Computed values

At the rev-vdW-DF2 level, monoclinic TiPtS4 (P2/m, #10) shows a volume of 19 Å³/atom.